We ran PBEsol on a rhombohedral SnPd2Sc2(0001) slab (space group R-3m, No. 166) (4.9 Å thick layer) and found that its surface formation energy is 1.40 J m-2.
We ran r2SCAN on Au incorporated on the Cu sublattice (Au_Cu) (11-fold site) in triclinic Cu8BaP4 (space group P-1, No. 2) (on 1 of 16 sublattice sites) and found that its cell length a is 3.884 Å, its cell parameter along the b axis is 7.453 Å, its cell length c is 7.487 Å, its average distance from the dopant site to its 11 nearest neighbors is 2.694 Å and its per-atom volume change ΔV/V_0 is 2.343 %.